Calculated properties

According to r2SCAN+rVV10//rev-vdW-DF2, solid Fe(C17H29)(C13H19) (C17H29 has SMILES CC(C)(C)c1cc(C(C)(C)C)[c-](C(C)(C)C)c1, C13H19 has SMILES C=C(C)[CH-]C1=CCC2CC1C2(C)C) (molecular crystal, space group P212121, 4 formula units per primitive cell) (remark: the same calculation in rev-vdW-DF2 missed its lab check on differences between like compounds) has a ΔE$_{sub}$ (static, no vibrations) of 144.0 kJ/mol and a heat of sublimation at 298 K (approximated as static energy − 2RT) of 139.0 kJ/mol.

At the r2SCAN-D4//rev-vdW-DF2 level, solid Tb(C5H4SiMe3)3 (C5H4SiMe3 has SMILES C[Si](C)(C)c1cc[cH-]c1) (molecular crystal, orthorhombic, Pbca, Z = 8) (remark: the same calculation in rev-vdW-DF2 missed its lab check on differences between like compounds) shows a ΔE$_{sub}$ (static, no vibrations) of 132.7 kJ/mol, a heat of sublimation at 298 K (approximated as static energy − 2RT) of 127.8 kJ/mol and a D4 dispersion contribution to the static sublimation energy of 96.7 kJ/mol.

At the PBE0-D4//rev-vdW-DF2 level, solid Mn(C7H11)(CO)3 (C7H11 has SMILES C=C(C)[CH-]C(=C)C) (P21/m molecular crystal with 2 formula units in the primitive unit cell) (remark: the same calculation in rev-vdW-DF2 missed its lab check on differences between like compounds) shows a ΔE$_{sub}$ (static, no vibrations) of 77.6 kJ/mol, a Δ$_{sub}$H at 298 K of 72.5 kJ/mol and a D4 dispersion contribution to the static sublimation energy of 84.7 kJ/mol.

At the rev-vdW-DF2 level, solid Ni(C9H21Si2)2 (C9H21Si2 has SMILES C[Si](C)(C)C=C[CH-][Si](C)(C)C) (crystalline molecular solid, P21/c, 4 formula units per primitive unit cell, crystallographic disorder removed in the model) (remark: this method missed its lab check on differences between like compounds; this functional's sublimation energies depend on the pseudopotentials) shows a ΔE$_{sub}$ (static, no vibrations) of 127.6 kJ/mol, a heat of sublimation at 298 K (approximated as static energy − 2RT) of 122.6 kJ/mol, a cohesive energy of the crystal relative to unrelaxed molecules of 131.6 kJ/mol and a molecular relaxation energy (gas-phase minimum minus isolated molecule at its crystal geometry) of -4.1 kJ/mol.

At the r2SCAN+rVV10//rev-vdW-DF2 level, solid Fe(C11H19Si)2 (C11H19Si has SMILES CC1(C)C=C[C-]([Si](C)(C)C)C=C1) (molecular crystal, space group P21/c, 8 formula units per primitive cell) (remark: the same calculation in rev-vdW-DF2 missed its lab check on differences between like compounds) shows a ΔE$_{sub}$ (static, no vibrations) of 127.8 kJ/mol and a heat of sublimation at 298 K (approximated as static energy − 2RT) of 122.9 kJ/mol.

According to PBE0-D4//rev-vdW-DF2, the sublimation 1/2 Er2(C2H12B2N)6(s) → ErB6C6H36N3(g) (C2H12B2N has SMILES [BH3-][N+]([BH3-])(C)C) (molecular crystal, space group Pna21, 4 formula units per primitive cell, an ordered model of a disordered crystal) (remark: the same calculation in rev-vdW-DF2 missed its lab check on differences between like compounds) has a ΔE$_{sub}$ (static, no vibrations) of 100.2 kJ/mol and a heat of sublimation at 298 K (approximated as static energy − 2RT) of 95.2 kJ/mol.

At the r2SCAN+rVV10//rev-vdW-DF2 level, solid CoGa2(C5H10O2)2(tBu)4 (C5H10O2 has SMILES CC(C)(C[O-])C[O-]) (crystalline molecular solid, P$\bar{1}$, 3 formula units per primitive unit cell, crystallographic disorder removed in the model) (remark: the same calculation in rev-vdW-DF2 missed its lab check on differences between like compounds) shows a ΔE$_{sub}$ (static, no vibrations) of 150.9 kJ/mol and a heat of sublimation at 298 K (approximated as static energy − 2RT) of 145.9 kJ/mol.

According to r2SCAN-D4//rev-vdW-DF2, solid Cd(diglyme)(hfac)2 (P$\bar{1}$ molecular crystal with 4 formula units in the primitive unit cell) (remark: the same calculation in rev-vdW-DF2 missed its lab check on differences between like compounds) has a ΔE$_{sub}$ (static, no vibrations) of 132.7 kJ/mol, a Δ$_{sub}$H at 298 K of 126.6 kJ/mol and a D4 dispersion contribution to the static sublimation energy of 75.9 kJ/mol.

At the r2SCAN-D4//rev-vdW-DF2 level, the sublimation 1/2 In2(C2H6NO)2(Et)4(s) → InC6H16NO(g) (C2H6NO has SMILES NCC[O-]) (P21/c molecular solid, 2 f.u. in each primitive cell, hypothetical packing borrowed from the analogous aluminum compound) (remark: the same calculation in rev-vdW-DF2 missed its lab check on differences between like compounds) shows a ΔE$_{sub}$ (static, no vibrations) of 136.5 kJ/mol and a Δ$_{sub}$H at 298 K of 132.4 kJ/mol.

According to PBE0-D4//rev-vdW-DF2, solid Zn(C12H28NP2Te2)2 (C12H28NP2Te2 has SMILES CC(C)P(=[Te])(N=P([Te-])(C(C)C)C(C)C)C(C)C) (P21/c molecular crystal with 4 formula units in the primitive unit cell) (remark: the same calculation in rev-vdW-DF2 missed its lab check on differences between like compounds) has a ΔE$_{sub}$ (static, no vibrations) of 198.2 kJ/mol, a heat of sublimation at 298 K (approximated as static energy − 2RT) of 193.2 kJ/mol and a D4 dispersion contribution to the static sublimation energy of 220.8 kJ/mol.

At the PBE0-D4//rev-vdW-DF2 level, solid Fe(C10H14N)2 (C10H14N has SMILES c1cc[c-](CN2CCCC2)c1) (molecular crystal, space group Pbcn, 4 formula units per primitive cell) (remark: the same calculation in rev-vdW-DF2 missed its lab check on differences between like compounds) shows a ΔE$_{sub}$ (static, no vibrations) of 129.6 kJ/mol, a heat of sublimation at 298 K (approximated as static energy − 2RT) of 124.7 kJ/mol and a D4 dispersion contribution to the static sublimation energy of 145.6 kJ/mol.

At the PBE0-D4//rev-vdW-DF2 level, solid Mo(iPr-guan)(NtBu)2Cl (molecular crystal, space group C2/c, 4 formula units per primitive cell, hypothetical packing copied from the W analogue) (remark: the same calculation in rev-vdW-DF2 missed its lab check on differences between like compounds) shows a ΔE$_{sub}$ (static, no vibrations) of 112.5 kJ/mol, a heat of sublimation at 298 K (approximated as static energy − 2RT) of 107.6 kJ/mol and a D4 dispersion contribution to the static sublimation energy of 121.4 kJ/mol.

According to r2SCAN-D4//rev-vdW-DF2, solid Lu(C14H26NO2)3 (C14H26NO2 has SMILES COCCN=C(C=C([O-])C(C)(C)C)C(C)(C)C) (P21/c molecular solid, 4 f.u. in each primitive cell, hypothetical packing borrowed from the analogous erbium compound) (remark: the same calculation in rev-vdW-DF2 missed its lab check on differences between like compounds) has a ΔE$_{sub}$ (static, no vibrations) of 159.9 kJ/mol, a heat of sublimation at 298 K (approximated as static energy − 2RT) of 154.9 kJ/mol and a D4 dispersion contribution to the static sublimation energy of 124.8 kJ/mol.

According to r2SCAN-D4//rev-vdW-DF2, the sublimation 1/2 Fe2(ptac)4(OEt)2(s) → FeC18F6H25O5(g) (molecular crystal, space group P-1, 1 formula unit per primitive cell) (remark: the same calculation in rev-vdW-DF2 missed its lab check on differences between like compounds) has a ΔE$_{sub}$ (static, no vibrations) of 162.0 kJ/mol and a heat of sublimation at 298 K (approximated as static energy − 2RT) of 157.1 kJ/mol.

At the PBE0-D4//rev-vdW-DF2 level, solid Y(C12H22NO2)3 (C12H22NO2 has SMILES CCC(C=C([O-])C(C)(C)C)=NCCOC) (molecular crystal, space group P21/c, 4 formula units per primitive cell, hypothetical packing copied from the Er analogue) (remark: the same calculation in rev-vdW-DF2 missed its lab check on differences between like compounds) shows a ΔE$_{sub}$ (static, no vibrations) of 153.6 kJ/mol, a heat of sublimation at 298 K (approximated as static energy − 2RT) of 148.6 kJ/mol and a D4 dispersion contribution to the static sublimation energy of 190.7 kJ/mol.

According to rev-vdW-DF2, the sublimation 1/2 Ga2(C12H26N2O2)2(Me)2(s) → GaC13H29N2O2(g) (C12H26N2O2 has SMILES CN(C)CCN(CC(C)(C)[O-])CC(C)(C)[O-]) (P21/c molecular solid, 2 f.u. in each primitive cell, hypothetical packing borrowed from the analogous aluminum compound) (remark: this method missed its lab check on differences between like compounds; this functional's sublimation energies depend on the pseudopotentials) has a ΔE$_{sub}$ (static, no vibrations) of 148.0 kJ/mol and a heat of sublimation at 298 K (approximated as static energy − 2RT) of 143.0 kJ/mol.